{"formula": "ZrNbCN", "sg": "R3m", "case": "uniaxial ε_[11-20] = +3%, ε⊥ = 0", "xc": "PBEsol", "density of states within about 0.2 eV of the Fermi level [states/eV per atom]": 0.344, "mean Fermi velocity [10⁵ m/s]": 6.490, "energy relative to the unstrained cell [meV/atom]": 15.37, "uniaxial stress, positive in tension [GPa]": 14.12}
{"formula": "MgSiPAs", "sg": "R3m", "case": "under biaxial strain of -1.5% in the (0001) plane", "xc": "LAK", "density of states within about 0.2 eV of the Fermi level [states/eV per atom]": 0.186, "mean Fermi velocity [10⁵ m/s]": 2.756, "energy relative to the unstrained cell [meV/atom]": 4.286, "mean in-plane stress, positive in tension [GPa]": -1.974}
{"formula": "Co2Ag3Cu", "sg": "P2/m", "xc": "r2SCAN", "density of states within about 0.2 eV of the Fermi level [states/eV per atom]": 0.685, "spin polarisation near the Fermi level [%]": -61.00, "largest spin moment on one atom [μB]": 1.965}
{"formula": "Fe2PtPd2Ni3", "sg": "Pmm2", "xc": "LDA", "density of states within about 0.2 eV of the Fermi level [states/eV per atom]": 0.862, "spin polarisation near the Fermi level [%]": -60.72, "largest spin moment on one atom [μB]": 2.991}
{"formula": "InS", "sg": "Fm-3m", "case": "cell parameters taken from InSe", "xc": "PBEsol", "density of states within about 0.2 eV of the Fermi level [states/eV per atom]": 0.543, "mean Fermi velocity [10⁵ m/s]": 7.141, "elastic constant C11 [GPa]": 30.46, "elastic constant C12 [GPa]": 41.36, "elastic constant C44 [GPa]": 19.47}
{"formula": "W2As3", "sg": "C2/m", "xc": "PBE", "density of states within about 0.2 eV of the Fermi level [states/eV per atom]": 0.379}
{"formula": "CSi9", "sg": "Cm", "xc": "PBE", "density of states within about 0.2 eV of the Fermi level [states/eV per atom]": 0.038}
{"formula": "SnSeTe", "sg": "P3m1", "case": "cell parameters taken from PtSeTe", "xc": "optB88-vdW", "density of states within about 0.2 eV of the Fermi level [states/eV per atom]": 0.426, "mean Fermi velocity [10⁵ m/s]": 8.336}
{"formula": "Zr6FeTe2", "sg": "P-62m", "case": "+3% biaxial strain in (0001), no Poisson relaxation", "xc": "MS2", "density of states within about 0.2 eV of the Fermi level [states/eV per atom]": 0.730}
{"formula": "ordered Ge0.25Si0.75C", "sg": "Pmm2", "case": "pressure: 1 GPa", "xc": "rev-vdW-DF2", "density of states within about 0.2 eV of the Fermi level [states/eV per atom]": 0.185}
{"formula": "MgZr2N3I", "sg": "P4/mmm", "xc": "optB86b-vdW", "density of states within about 0.2 eV of the Fermi level [states/eV per atom]": 0.230}
{"formula": "ordered In0.5Al0.5Bi", "sg": "R-3m", "xc": "r2SCAN", "density of states within about 0.2 eV of the Fermi level [states/eV per atom]": 0.573, "mean Fermi velocity [10⁵ m/s]": 8.590}